{"compound": "In3Ga3S2Se4", "space_group": "Cm", "system": "sheet, 1 layer", "method": "PBE+D3(BJ)", "remark": "doubtful", "ionization energy [eV]": 6.02}
{"compound": "TaSi₃C₂Ge₂", "space_group": "#6", "system": "substitutional boron impurity at the carbon site (B_C) (4-fold site), dopant: B, 25%", "method": "PBE", "density of states within about 0.4 eV of the Fermi energy [states/eV per atom]": 0.285}
{"compound": "BaIn4Si3", "space_group": "P4/mmm", "method": "PBEsol", "density of states within about 0.4 eV of the Fermi energy [states/eV per atom]": 0.488}
{"compound": "IrPd₂NiSi₂", "space_group": "#156", "method": "PBEsol", "mean atomic volume [Å³ per atom]": 13.7}
{"compound": "SiHfO4", "space_group": "P4/nbm", "system": "(100) surface, 5.0 Å film", "method": "PBEsol", "conduction band minimum below the vacuum level [eV]": 3.00}
{"compound": "Cr₄Fe₃RuN₂", "space_group": "#139", "method": "PBEsol", "remark": "doubtful", "mass density [g cm⁻³]": 8.083, "mean nearest-neighbour distance [Å]": 2.013, "cell parameter a [Å]": 5.302, "cell length c [Å]": 7.375, "mean separation ⟨d⟩ between iron and its 2 closest neighbors [Å]": 2.106, "mean separation ⟨d⟩ between ruthenium and its 2 closest neighbors [Å]": 2.629}
{"compound": "ordered Si₀.₅Ge₀.₃₇₅Sn₀.₁₂₅", "space_group": "#156", "system": "neutral germanium vacancy (V_Ge) (next to 4 Ge), supercell of 32 atoms", "method": "LAK", "density of states within about 0.4 eV of the Fermi energy [states/eV per atom]": 0.135}
{"compound": "Na2ReI4Br2", "system": "sheet", "method": "HSE06", "calculated band gap [eV]": 2.46}
{"compound": "Ge₂Si₃C₃Sn₂", "space_group": "#156", "method": "r2SCAN", "density of states within about 0.4 eV of the Fermi energy [states/eV per atom]": 0.078}
{"compound": "ordered InTe₀.₅Se₀.₅", "system": "two-dimensional structure", "method": "PBEsol", "remark": "doubtful", "conduction band minimum below the vacuum level [eV]": 4.21}
{"compound": "MnP-type NiSi(100) surface", "space_group": "#62", "system": "10.3 Å thick film", "method": "PBE", "density of states within about 0.2 eV of the Fermi energy [states/eV per atom]": 0.415}
{"compound": "ZrTe2", "space_group": "P-3m1", "system": "I substituting for Te, under +1% of biaxial strain in the (0001) plane, 5.56% I", "method": "PBE+D3(BJ)", "density of states within about 0.4 eV of the Fermi energy [states/eV per atom]": 0.357}
{"compound": "Ga₃PAs₂(010) surface", "space_group": "#44", "system": "18.0 Å thick film", "method": "PBE", "surface energy per unit area [J m-2]": 0.57}
{"compound": "InGaNAs", "space_group": "#156", "method": "PBEsol", "cell parameter a [Å]": 3.752, "cell length c [Å]": 6.185, "mass density [g cm⁻³]": 6.023, "mean nearest-neighbour distance [Å]": 2.131, "minimum atomic pair distance r_min [Å]": 1.946}
{"compound": "ZrSnS₄", "space_group": "#156", "system": "substitutional iodine impurity at the sulfur site (I_S) (site 3 of 8), on 1 of 24 sublattice sites", "method": "LDA", "remark": "doubtful", "M_tot per cell [Bohr magnetons]": 0.000, "max. atomic spin moment ms [Bohr magnetons]": 0.000}
{"compound": "HfSnSe₂Te₂", "space_group": "#6", "method": "PBE+D3(BJ)", "mean atomic volume [Å³ per atom]": 28.5}
{"compound": "Ga", "system": "thin film exposing the (0001) face, approximately 12 Å thick, with Al on the outermost Ga sites", "method": "r²SCAN+D4", "E_vac − EF [eV]": 4.45}
{"compound": "NiCu(11-20) surface", "space_group": "#187", "system": "4.9 Å thick film", "method": "PBEsol", "surface energy per unit area [J m-2]": 2.39}
{"compound": "V2CO", "space_group": "R-3m", "system": "(11-20) surface, 8.8 Å film", "method": "PET-OMat-S (machine-learned potential)", "surface energy per unit area [J m-2]": 1.96}
{"compound": "zinc-blende InN(110) surface", "system": "10.6 Å thick film", "method": "PBEsol", "surface energy per unit area [J m-2]": 1.47}
{"compound": "Cd₃SSe₂(100) surface", "space_group": "#119", "system": "6.5 Å thick film", "method": "PBEsol", "remark": "doubtful: it includes the strain energy of another functional's geometry", "surface energy per unit area [J m-2]": 0.39}
{"compound": "Be₂BiI(11-20) surface", "space_group": "#156", "system": "8.2 Å thick film", "method": "HSE06+D3(BJ)", "remark": "doubtful: the cells may differ in a second way, such as a distortion that only some of them made, so their differences needn't come from the stated change", "calculated band gap [eV]": 0.94}
{"compound": "InAl₂P₂As", "space_group": "#156", "method": "MACE-MPA-0 (machine-learned potential)", "ΔEf [eV/atom]": -0.44}
{"compound": "InC(0001) surface", "space_group": "#194", "system": "5.0 Å thick film", "method": "WC", "density of states within about 0.2 eV of the Fermi energy [states/eV per atom]": 0.706}